Computed values

MS-B86bl predicts that a Nb substitutional on vanadium (Nb$_{V}$) in CsVN$_2$ (#227) (sublattice concentration 1/8) (remark: doubtful: it includes the strain energy of another functional's geometry) has an energy of substitution of -0.35 eV.
rVV10 predicts that a Cu substitutional on Mn (CuMn) in Ag$_2$MnI$_4$ (#111) (sublattice concentration 1/4) has an energy of substitution of 0.97 eV.
DFT (r2SCAN) predicts that a Cl substitutional on P (ClP) (4-fold site) in Sr$_2$Pd$_4$P$_3$ (#119) (sublattice concentration 1/15) has an energy of substitution of 0.17 eV.
SevenNet-l3i5 (machine-learned potential) gives Hg substituting for Al in MnAl (P4/mmm) (1 in 16) an energy of substitution of 1.59 eV.
DFT (r2SCAN) predicts that Rb substituting for K in KNaC2 (Pnma) (1 in 8) has an energy of substitution of 0.13 eV.
DFT-PBEsol predicts that a Sn substitutional on As (SnAs) in Cu$_3$AsS$_4$ (#215) (sublattice concentration 1/4) has an energy of substitution of -1.12 eV.
PET-OMAD-S (machine-learned potential) predicts that a Si substitutional on C (SiC) in Ta$_2$CSeTe (#156) (sublattice concentration 1/7) (remark: doubtful: it includes the strain energy of another functional's geometry) has an energy of substitution of 1.67 eV.
r2SCAN+rVV10 gives an O substitutional on C (O$_{C}$) in V$_3$C (#63) (sublattice concentration 1/6) an energy of substitution of -1.61 eV.
SOGGA11 predicts that a Pb substitutional on In (PbIn) in Ti$_6$CoIn$_2$ (#189) (sublattice concentration 1/6) has an energy of substitution of -0.32 eV.
MS0 gives a Hf substitutional on Mo (HfMo) in wolframite-type magnesium molybdate (sublattice concentration 1/4) (remark: doubtful: it includes the strain energy of another functional's geometry) an energy of substitution of -0.40 eV.
r2SCAN+rVV10 gives a Si substitutional on As (SiAs) (site 1 of 3) in SbAs$_3$Te$_6$ (#11) (sublattice concentration 1/12) (remark: doubtful: it includes the strain energy of another functional's geometry) an energy of substitution of 0.28 eV.
mBEEF gives Bi substituting for Se in Ag2InGaSe2Te2 (C2) (1 in 8) (remark: doubtful: it includes the strain energy of another functional's geometry) an energy of substitution of 1.62 eV.
rVV10 predicts that an Y substitutional on Ti (YTi) in titanium trisulfide (TiS$_3$) (#11) (sublattice concentration 1/8) has an energy of substitution of -0.48 eV.
AM05 predicts that a Ga substitutional on Sn (GaSn) in RbSnBi (#186) (sublattice concentration 1/8) (remark: doubtful: it includes the strain energy of another functional's geometry) has an energy of substitution of 0.53 eV.
SevenNet-0 (machine-learned potential) predicts that a Ni substitutional on Ru (NiRu) in Ca$_2$La$_2$Ru (#10) (sublattice concentration 1/6) has an energy of substitution of 0.35 eV.
DFT (LDA) predicts that a Si substitutional on B (SiB) (site 2 of 2) in InGa$_2$B$_2$As$_5$ (#160) (sublattice concentration 1/8) (remark: doubtful: it includes the strain energy of another functional's geometry) has an energy of substitution of -0.64 eV.
PET-OMat-S (machine-learned potential) gives a Ni substitutional on Mn (NiMn) in Mn$_2$Ga$_5$ (#127) (sublattice concentration 1/12) an energy of substitution of 0.15 eV.
DFT (r2SCAN) predicts that a S substitutional on Se (SSe) in Cu$_2$PSe$_4$ (#121) (sublattice concentration 1/20) has an energy of substitution of -0.28 eV.
r2SCAN+rVV10 gives the N_O defect (site 2 of 3) in CsTaP2O8 (C2/m) (1 in every 24 substituted) (remark: doubtful: it includes the strain energy of another functional's geometry) an energy of substitution of 5.47 eV.
hybrid DFT (HSE06) predicts that a C substitutional on B (CB) in YNi$_3$AuB (#162) (sublattice concentration 1/6) has an energy of substitution of 1.15 eV.
DFT-PBEsol gives Mo substituting for Nb in TiNbCN (I41md) (1 in 8) an energy of substitution of 1.48 eV.
DFT-PBEsol predicts that a Cd substitutional on Mg (CdMg) (site 3 of 3) in Mg$_2$Pt$_3$Al (#65) (sublattice concentration 1/12) has an energy of substitution of 0.83 eV.
BEEF-vdW predicts that an Ag substitutional on Mg (AgMg) (12-fold site) in Mg$_2$Rh (#189) (sublattice concentration 1/18) (remark: doubtful: it includes the strain energy of another functional's geometry) has an energy of substitution of 0.67 eV.
r2SCAN+D3(BJ)-ATM gives a Li substitutional on Ta (LiTa) in D022 tantalum trialuminide (#139) (sublattice concentration 1/9) an energy of substitution of 1.52 eV.